Computed values

O_i (intralayer) in free-standing monolayer 2H-WSe2 by dielectric-dependent range-separated hybrid r2SCAN (remark: a charge is only barely stable; such values missed their lab check) -> transition level above valence band (0/-1) 2.54 eV, transition level below conduction band (0/-1) 0.04 eV, transition level relative to the vacuum level (0/-1) -3.23 eV
Ga-site Ge in free-standing GaSe single layer by DFT-HSE06 (remark: such values missed their lab check) -> transition level above valence band (+1/0) 1.84 eV, transition level below conduction band (+1/0) 1.00 eV, transition level relative to the vacuum level (+1/0) -4.47 eV, transition level above valence band (0/-1) 2.22 eV, transition level below conduction band (0/-1) 0.63 eV, transition level relative to the vacuum level (0/-1) -4.09 eV
oxygen interstitial defect in amorphous In-Ga-Zn oxide of metal composition In:Ga:Zn = 1:3:6, at a site where it rests at charge 0 as a peroxide ion, with O bonded to Ga at 1.95 Å, Zn at 2.00 Å, Zn at 2.23 Å, and O bonded to In at 2.31 Å, In at 2.36 Å by DFT-HSE06 (remark: a learned potential made the glass; not checked against measurements, and a related check on crystals missed; one site in one model; includes a lasting rearrangement of the glass) -> transition level above valence band (0/-2) 1.38 eV
α-aluminum(III) oxide, Ru at an interstitial site, overall spin moment 0 μB when the defect charge is +2, 1 μB when it is +1 by DFT-HSE06 -> transition level above valence band (+2/+1) 5.38 eV, transition level below conduction band (+2/+1) 2.73 eV
aluminium nitride, Mo at an interstitial site by DD-RSH-CAM (remark: a lower state may be missing; less sure for a partly filled d or f shell; the guest may have taken a host atom's site; this method missed its lab check) -> transition level above valence band (+4/+3) 0.98 eV, transition level below conduction band (+4/+3) 5.41 eV
zinc-blende InSb [F-43m], Si on In's site by DD-RSH-CAM + a hydrogenic model with r2SCAN's band mass (remark: an unsure finite-size correction; spin-orbit coupling matters here, and is left out; this method missed its lab check) -> transition level above valence band (+1/0) 0.44 eV, transition level below conduction band (+1/0) 0.00 eV
ferroelectric lithium metaniobate, substitutional S on the O site by G0W0 from r2SCAN + r2SCAN relaxation energies (remark: the host's gap is unsure; the carriers probably lie mostly on the host's atoms; not converged with the cell's size; not checked against measurements) -> transition level above valence band (+2/0) 2.77 eV
IGZO [No. 160], substitutional Ag on the In site by DD-RSH-CAM (remark: less sure for a partly filled d or f shell; a charge may not be stable; the host's gap may be too wide) -> transition level above valence band (+2/+1) 1.40 eV, transition level below conduction band (+2/+1) 3.06 eV, transition level above valence band (+1/0) 1.60 eV, transition level below conduction band (+1/0) 2.87 eV
zinc monoxide, substitutional Ce on the Zn site by DD-RSH-CAM (remark: less sure for a partly filled d or f shell; the host's gap may be too wide; not checked against measurements) -> transition level above valence band (+2/+1) 2.48 eV, transition level below conduction band (+2/+1) 1.46 eV
N dopant at the O site of amorphous Ga-Zn-O with cation ratio Ga:Zn = 5:1, O site, first coordination shell in the undefected structure: 3 Ga at 1.81, 1.87, 1.96 Å by DFT-r2SCAN (remark: a learned potential made the glass; not checked against measurements, and a related check on crystals missed; one site in one model) -> transition level above valence band (+1/-1) 0.74 eV
free-standing 2H-MoTe2 monolayer with Ti at the Mo site by r2SCAN+rVV10 (remark: such values missed their lab check) -> transition level above valence band (-1/-2) 1.15 eV, transition level below conduction band (-1/-2) 0.03 eV, transition level relative to the vacuum level (-1/-2) -3.93 eV
carbon [No. 227], substitutional N next to interstitial C, most stable geometry for each charge state by DFT-HSE06 -> transition level above valence band (0/-1) 4.02 eV, pressure coefficient of the transition level's height above the valence band (0/-1) 1 meV/GPa, pressure coefficient of the transition level's depth below the conduction band (0/-1) 4 meV/GPa
oxygen interstitial defect in amorphous In-Ga-Zn oxide of metal composition In:Ga:Zn = 10:1:1, local structure when q = 0: peroxide unit, one O bound to Zn/In at 2.00/2.14 Å, the other to In/In at 2.17/2.41 Å by DFT-r2SCAN (remark: a learned potential made the glass; not checked against measurements, and a related check on crystals missed; one site in one model) -> transition level above valence band (0/-2) 0.51 eV
ordered Sc0.125Al0.875N [No. 8], substitutional C on the N site, ordered alloy, Wyckoff position 4b coordinated by 3 Al and 1 Sc atoms at 1.91 Å on average by G0W0 from r2SCAN + r2SCAN relaxation energies (remark: the host's gap may be too narrow; not converged with the cell's size; not checked against measurements) -> transition level above valence band (0/-1) 2.83 eV
β-Ga2O3 [C2/m], vacancy of O, on the O site with 4 Ga neighbours at a mean 2.01 Å, net spin 0 μB at charge +2 and 1 μB at charge +1, in a metastable form at charge +1 by DFT-HSE06 (remark: one charge is never the lowest (negative U)) -> transition level above valence band (+2/+1) 3.90 eV, transition level below conduction band (+2/+1) 0.31 eV
bixbyite In2O3 [Ia-3], interstitial Au by r2SCAN with HSE06 band edges (remark: a lower state may be missing; spin-orbit coupling matters here, and is left out; less sure for a partly filled d or f shell; the host's gap may be too narrow) -> transition level above valence band (+2/+1) 0.98 eV, transition level below conduction band (+2/+1) 1.63 eV